Computed values

pristine p(2×2)-reconstructed Si(100) with buckled dimers, C atom (bonded to H and 2 C) of intact adsorbed acetylacetone (enol), 0.85 nm⁻² coverage; HSE06 ΔSCF on r²SCAN+rVV10 geometries (remark: at best metastable, as a reacted form is lower); C 1s core-electron binding energy (CEBE) from the adsorbate-free substrate's vacuum level on a scale anchored to one measured line: 289.01 eV
a Si dangling bond (backed by three O) near the interface of SiO2 on Si(001) (model 3), 3.6 Å into the amorphous SiO2 from interface 2, total charge 0, reaction: Si• + H2O → Si-OH + H; LC-ωPBE (remark: one path at one site in one model; the released atom ends up bonded, not free; not checked against measurements); barrier for the forward reaction: 1.02 eV
SiHN(C(CH3)(NCH3))(CH3) adsorbed on Co/Si-terminated CoSi(100); rev-vdW-DF2; closest N(ads)–Co(surf) contact: 1.96 angstrom; closest N(ads)–Si(surf) contact: 1.99 angstrom; closest Si(ads)–Co(surf) contact: 2.15 angstrom; nearest-neighbor distance from adsorbate Si to surface Si: 2.50 angstrom; maximum C-N bond length within the adsorbate: 1.48 angstrom; internal C-C bond length of the adsorbate: 1.50 angstrom
gas-phase reaction CH2NH → CH2N + H; PBE0-D3(BJ); 298 K enthalpy of reaction: 353.9 kJ mol⁻¹; entropy of reaction at 298 K and 1 bar: 112 J/(mol K)
amorphous indium gallium zinc oxide with an atomic ratio of In:Ga:Zn = 5:1:6, O atom (neighbours Ga at 1.86 Å (which has 4 O), Zn at 1.96 Å (4 O), In at 2.15 Å (5 O), Zn at 2.29 Å (4 O); 2.83 Å from the defect) at an O vacancy (charge +2; the missing O was bonded to 1 In, 1 Ga and 2 Zn; nearest metals In at 2.2 Å, Zn at 2.6 Å, Zn at 2.8 Å, Ga at 2.9 Å and Zn at 3.0 Å), 1 eV broadening applied, energy calibrant: measured ZnO peak; r²SCAN with half a core hole (remark: not checked against measurements; a learned potential made the glass; the structure isn't a minimum in HSE06); absolute height of the 1st of 3 peaks in the oxygen K-edge absorption spectrum: 1.00 Mb; O K-edge XAS intensity at the top of peak 2 of 3 (as a cross section): 1.24 Mb; O K-edge NEXAFS cross section at the 3rd of 3 maxima: 0.58 Mb
the gas-phase reaction cyclo[C(CH2CH3)(SiCl3)CHCHCHCH] → cyclo[C(SiCl3)CHCHCHCH] + C2H5; PBE0-D3(BJ); 298 K enthalpy of reaction: 283.2 kJ mol⁻¹; entropy of reaction at 298 K and 1 bar: 217 J/(mol K)
c-BAs, germanium-on-boron substitution (Ge_B), at the chemical-potential limit giving the lowest formation energy, Δμ(Ge) = -0.18 eV, Δμ(B) = -0.24 eV (elemental references); r²SCAN with HSE06 band edges (remark: not checked against measurements); energy of formation for net charge +1 with the electron chemical potential at the VBM: 1.16 eV; energy of defect formation with the Fermi level at the gap centre: 2.07 eV
gas-phase dissociative ionization e⁻ + SiH2(NEt2) → SiH2⁺ + NEt2 + 2 e⁻; B2GP-PLYP-D3(BJ)//ωB97X-D3(BJ) (remark: not checked against measurements); thermochemical onset at 0 K: 11.92 eV
VSi2 in P6_222, (10-13) surface, outer planes as cut: Si2/Si/V2/Si at depths of 0.0/0.3/0.6/1.0 Å; RPBE//rev-vdW-DF2 (remark: not checked against measurements); workfunction: 4.70 eV [observed: VSi2 (P6222): work function 3.2 eV (298 K)]
Al–Br bond cleavage (Al(CH3CH(CH2)CH3)2Br* → Al(CH3CH(CH2)CH3)2* + Br*) on the Al termination of γ-TiAl(110); optB88-vdW//rev-vdW-DF2 (remark: this method puts whole depositions too far uphill); reaction energy with each species adsorbed separately: 0.08 eV
α-cristobalite SiO2(101) with 4.9 single silanols per nm², C atom (in C4H14HfN3; bonded to 3 H and N; one of 4 alike) of the adsorbed product of the step O-Hf(C5H5)(NMe2)2* + NH3 → O-Hf(NH2)(NMe2)2* + CpH (earlier: HfCp(NMe2)3 binds at O-H and loses NMe2 as HNMe2), coverage 0.61 per nm²; PBEsol ΔSCF on r²SCAN+rVV10 geometries (remark: not checked against measurements; the product may have lower forms); C 1s CLS (reference: C bonded to 3 H and 1 N in CpHf(NMe2)3 gas): 0.10 eV
pristine iridium (111) substrate, Si atom (bonded to 2 N and 2 C) of intact adsorbed SiMe2(NMe2)2, 0.98 nm⁻² coverage; PBEsol ΔSCF on r²SCAN+rVV10 geometries (remark: its lab check passed, but had no case like this; the hole is probably overscreened in this small cell); Fermi-referenced Si 2p3/2 XPS binding energy calibrated to a single measured peak: 101.67 eV